Formula; Symmetry; Case; Functional; Remark; Result; observed
trigonal ordered AlAs0.5Sb0.5; P3m1, no. 156; neutral Sb vacancy defect, calculated in a cell of 36 atoms; DFT-PBEsol; -; "calculated width of the largest electronic gap close to EF 0.344 eV; calculated energy separation between the highest filled and lowest empty states 0.000 eV"; -
GeSe (germanium selenide); -; 2D slab; HSE06@PBE; -; ionization energy 4.87 eV; -
monoclinic WMoS2Se2; Cm, no. 8; -; r2SCAN+D3(BJ); -; average layer-to-layer distance 6.318 angstrom; -
HfNbGe4; F222; -; DFT-PBEsol; -; density of states within about 0.4 eV of the Fermi energy 0.302 states/eV per atom; -
BN; P-6m2; sheet, 1 layer; DFT-HSE06; -; electron affinity (EA) 1.00 eV; BN (cubic, F-43m): electron affinity = -0.3 eV
trigonal HfPt2S6; P-31m, no. 162; 2D slab, 2 monolayers; SCAN; -; electron affinity (EA) 4.72 eV; -
orthorhombic TaMo2; Fmmm, no. 69; (100) surface, 7.9 Å thick; DFT-PBEsol; -; γ_surf 3.63 J m-2; -
MnPtSb; F-43m; -; DFT-PBE; -; "density of states within about 0.2 eV of the Fermi energy 0.265 states/eV per atom; Fermi-surface average of vF 7.799 10⁵ m/s; spin polarisation in the vicinity of the Fermi level 81.22 %; highest spin moment of any atom 3.805 μ_B"; ordered moment = 4.02 μB (half-Heusler, for Mn, spin moment only, XMCD sum rules)
orthorhombic ordered Sn0.5Ge0.5O2; Cmmm, no. 65; (010) surface, 10.0 Å thick; DFT-PBE; -; electron affinity (EA) 6.35 eV; -
Ta (tantalum); -; (001) slab, thickness ~13 Å, Ag replacing the outermost Ta atoms; DFT-PBEsol; -; "mean NN distance 2.814 angstrom; thickness t measured between outermost atomic centres 11.40 angstrom; separation between a replacement atom and the closest atom in the rest of the thin film 2.879 angstrom"; -
alpha-lead(II) oxide; P4/nmm, no. 129; 2D slab, 4 monolayers; LAK; -; electron affinity (EA) 2.36 eV; -
Pt2Al3; P-3m1; neutral Pt interstitial, 30-atom cell; LAK; doubtful; density of states within about 0.4 eV of the Fermi energy 0.176 states/eV per atom; -
cubic Li4Zn4SbP3; P-43m, no. 215; -; PET-MAD-S 1.6 (machine-learned potential); -; "polycrystalline transverse sound velocity 3.377 km s⁻¹; θD from the mean sound velocity 432.5 K"; -
Ga8Se7S; P1; neutral Ga vacancy (site 1 of 8), 32-atom cell, from the pure elements; MS2; doubtful: it includes the strain energy of another functional's geometry; formation energy 2.25 eV; -
TaMoSe4; Cm; sheet, 2 layers; PBE+D3(BJ); -; energy of cleavage 0.64 J m-2; -
monoclinic NiAl7; C2/m, no. 12; neutral N interstitial, calculated in a cell of 32 atoms; DFT-PBEsol; -; largest host-atom relaxation distance 0.089 angstrom; -